Sc$_{2}$IrPd$_{3}$Si$_{4}$ in P-4m2, neutral antisite silicon on the palladium sublattice (Si$_{\mathrm{Pd}}$) (5-fold site), 40-atom cell by r²SCAN => density of states N(E) averaged over approximately E$_{F}$ ± 0.4 eV 0.375 states/eV per atom
WC-type tungsten mononitride, nitrogen-site fluorine (F$_{\mathrm{N}}$), 12.5% F by r²SCAN => density of states N(E) averaged over approximately E$_{F}$ ± 0.4 eV 0.408 states/eV per atom
ordered Bi$_{3}$Sb$_{2}$Se$_{0.5}$S$_{0.5}$ in C2/m by PBEsol+D3 => density of states N(E) averaged over approximately E$_{F}$ ± 0.4 eV 0.487 states/eV per atom
La3Pt8Zn in Cm by HSE12s => density of states N(E) averaged over approximately E$_{F}$ ± 0.4 eV 0.380 states/eV per atom
SrAu$_{6}$Ga$_{4}$ in P-6m2, gallium-site indium (In$_{\mathrm{Ga}}$) (9-fold site), 1 in 12 by TM => density of states N(E) averaged over approximately E$_{F}$ ± 0.4 eV 0.344 states/eV per atom
Cu$_{7}$In$_{6}$ in R-3m by r²SCAN => density of states N(E) averaged over approximately E$_{F}$ ± 0.4 eV 0.319 states/eV per atom
rock-salt vanadium mononitride in Fm-3m by WC => density of states N(E) averaged over approximately E$_{F}$ ± 0.4 eV 0.872 states/eV per atom
FeAg$_{4}$Pd$_{2}$Cu$_{2}$ in Cm by OFR2 => density of states N(E) averaged over approximately E$_{F}$ ± 0.4 eV 0.477 states/eV per atom, spin polarisation of the electronic states near the Fermi level -41.76 %, maximum spin magnetic moment on a single atom 3.052 Bohr magnetons